{"formula": "isolated Bi adatom at the A-type step (square microfacet) of Re(0001)", "xc": "RPBE", "remark": "the same calculation in r2SCAN+rVV10 missed its lab check on barriers", "upper-terrace diffusion barrier (hopping) [eV]": 0.044, "energy barrier for hops parallel to the step, at its lower edge [eV]": 0.688, "barrier for adatom descent by rolling over the step edge, from the upper-edge site [eV]": 0.226, "ES barrier for descent by hopping, E_saddle(step) − E_saddle(terrace) [eV]": 0.241}
{"formula": "unmodified ZrN (100) surface", "case": "ordered monolayer of the carboxylic acid C7H6O2 (R-COOH → RCOO* + ½ H2, R = phenyl), 3.82 molecules per nm², 2 per cell", "xc": "r2SCAN+rVV10 on rev-vdW-DF2 geometries", "remark": "not checked against measurements", "monolayer formation energy per molecule from the uncoated substrate and the vapor (negative values favorable) [eV]": -3.54, "work function of the unfunctionalized surface [eV]": 2.28}
{"formula": "amorphous In-Zn oxide (In:Zn = 1:3)", "case": "Zn atom (bonded to 4 O; 3.27 Å from the defect) at interstitial H (charge +1; as a hydroxyl; nearest metals Zn at 2.2 Å, Zn at 2.3 Å, Zn at 2.5 Å, Zn at 2.7 Å and Zn at 2.7 Å)", "xc": "r²SCAN", "remark": "not checked against measurements; a learned potential made the glass; without the cell's charged background, about 0.2 eV higher per unit of positive charge; with the core hole its sign may differ", "initial-state ΔBE(Zn 1s) vs. the Zn mean in the defect-free film [eV]": 0.21, "Zn 1s binding energy shift in the initial-state approximation, relative to the same atom without the defect [eV]": 0.03}
{"formula": "clean W(110)", "case": "band of the C-H stretch of CH3 bonded to Si and W (the lower in wavenumber of 2 such; 2 modes per cell) at the reacting site after the step SiMe3(NMe2) → SiMe3* + NMe2*, 1.1 nm² cell", "xc": "PBEsol", "remark": "such values missed their lab check in r2SCAN+rVV10; the product may have lower forms", "harmonic vibrational frequency (intensity-weighted average) [cm⁻¹]": 2387}
{"formula": "amorphous oxide of In and Ga in the atomic ratio 2:1", "case": "In atom (bonded to 6 O; to 5 O without the defect; 2.84 Å from the defect) at two interstitial H from a split H2 (charge 0; as one H on metal and a hydroxyl; the metals nearest to either H are In at 1.8 Å, Ga at 2.6 Å, In at 2.7 Å, In at 2.7 Å and In at 2.8 Å)", "xc": "HSE06 on r2SCAN geometries", "remark": "such values missed their lab check, which had only other elements; a learned potential made the glass; the sign means little, as η is near 1", "¹¹⁵In nuclear quadrupole coupling constant (C_Q) [MHz]": 146}
{"formula": "amorphous oxide of Ga and Zn in the atomic ratio 5:1", "case": "O atom (neighbours Ga at 1.83 Å (which has 4 O), Ga at 1.89 Å (5 O), Ga at 1.93 Å (3 O); 3.0 Å from the defect) at an O vacancy (charge 0; the missing O was bonded to 3 Ga; nearest metals Ga at 1.5 Å, Ga at 1.6 Å, Ga at 2.3 Å, Ga at 3.4 Å and Ga at 3.4 Å)", "xc": "r2SCAN ΔSCF", "remark": "not checked against measurements; a learned potential made the glass", "O 1s BE shift vs. mean O BE of the defect-free film [eV]": -0.15}
{"formula": "single Cu adatom on Cu(110) at −3% biaxial strain", "xc": "r2SCAN+rVV10", "remark": "not checked against measurements", "exchange diffusion barrier with a surface atom [eV]": 0.248}
{"formula": "TiH₃I + H₂ → TiH₄ + HI (gas-phase protonolysis)", "xc": "CCSD(T)//ωB97X-D3(BJ)", "remark": "the same calculation in ωB97M-V missed its lab check on transition metals' reaction enthalpies", "ΔH of reaction at 298 K [kJ mol⁻¹]": 196.7}
{"formula": "interstitial hydrogen in amorphous indium silicon oxide (In:Si = 14:1)", "case": "152-atom sample no. 2, Fermi level at the conduction band minimum, against ½H2", "xc": "HSE06 (relaxed in HSE06)", "remark": "a learned potential made the glass; the activation energy is too high, to judge by measurements on In-Ga-Zn oxides", "E_form,min + E_mig (long-range), charge +1 [eV]": -0.16}
{"formula": "single C atom inserted into amorphous Ta₄N₅", "case": "in one cell, at the highest saddle of the easiest endless path, with nearby atoms N 1.44, Ta 2.03, Ta 2.16, Ta 2.26, Ta 2.44 Å away, without zero-point energy", "xc": "r²SCAN", "remark": "not checked against measurements; a cell of the glass isn't fully settled; the settled glass's own saddles weren't calculated, which makes the barrier unsure; a most stable site has a host atom moved to another place, and a lower one may have been missed; an unconverged hop may be higher; for H in metallic glasses such barriers are mostly above the measured ones; a learned potential made the glass", "E_a for diffusion [eV]": 3.71}
{"formula": "shorted thin-film capacitor of wurtzite-structured Zn₀.₆₇Mg₀.₃₃O(0001) with N-terminated HfN(111) as top and bottom electrodes", "case": "8 cation planes thick, ordered alloy with zigzag chains of the rarer cation, rock-salt HfN strained to fit the film, abrupt single-domain model, at the interface that the polarization points toward", "xc": "r2SCAN+rVV10", "remark": "not checked against measurements; an electrode reconstructed", "height of the first electrode layer above the film's outermost cations [Å]": 2.04, "first-layer buckling of the electrode [Å]": 0.00, "Q_Bader/A of the electrode's nearer half [e/nm²]": -3.40, "mean Bader charge q_Bader of the film's outermost O [e]": -1.41, "maximum O–cation rumpling at the film's termination (positive for O outward) [Å]": -0.59}
{"formula": "amorphous GeSe2", "case": "reaction Se-Se + H2S → Se-SH + H-Se of one molecule with one Se-Se bond, at one 2.34 Å bond picked for a low transition state and for a low product, with the attacked Se bonded to 1 Se and 1 Ge, and the leaving Se to 1 Se and 1 Ge at an angle of 101° to the bond", "xc": "PBE0-D3(BJ) on r2SCAN+rVV10 geometries", "remark": "the same calculation in r2SCAN+rVV10 missed its lab check on reaction energies; a learned potential made the glass; counted from a lower form of the glass", "reaction energy ΔE referenced to the isolated molecule and the bare glass, negative if favorable [eV]": -0.20}
{"formula": "interstitial O near the interfaces of the HfO₂/SiO₂/Si(110) structure", "case": "0.9 Å into the amorphous SiO2 from interface 3, the second interface of SiO2 with HfO2, bonded to 1 Hf + 1 O + 1 Si at charge 0, bonded to 1 Hf + 1 Si at charge -2", "xc": "TASK", "remark": "one site in one model; one charge is only metastable; includes a wider rearrangement of the stack; not converged with the cell's size; the same calculation in HSE06 missed its lab check", "ε(0/-2) − E_VBM, Si [eV]": -0.77}
{"formula": "a (001) superlattice of perovskite SrTiO3 and SrZrO3", "case": "2 and 2 cation planes in turn, stress-free, space group Pmc21, pseudocubic axes a ≤ b, single domain at 0 K and fixed strain", "xc": "PBEsol", "remark": "the same calculation in r2SCAN+rVV10 missed its lab check; the cell is polar, so this may be a frozen ferroelectric's response; omits the quantum motion that keeps real SrTiO3 non-polar", "average total (electronic + ionic) dielectric constant": 43.5, "static dielectric constant along the stacking direction": 56.3, "ε_s along a": 37.0, "static permittivity in the b direction": 37.0, "c-axis static κ": 56.3}
{"formula": "rhodium monosilicide", "sg": "Pnma", "case": "molybdenum interstitial", "xc": "RPBE on r2SCAN geometries", "remark": "not checked against measurements; it pushes an atom of Rh off its site", "Mo defect formation energy (reference: elemental bulk Mo) [eV]": 3.91}
{"formula": "Nb4N3", "sg": "I4/mmm", "case": "Si migration by the vacancy mechanism, on Nb's site, paired with a vacancy of Nb, rich limits set by the pure elements or spontaneous vacancies, ignoring other compounds", "xc": "RPBE on r2SCAN geometries", "remark": "the same calculation in r2SCAN missed its lab check; diffusion in real samples may be far faster", "Q with thermal equilibrium vacancies (Nb-rich limit) [eV]": 4.40, "Q with thermal equilibrium vacancies (N-rich limit) [eV]": 3.03}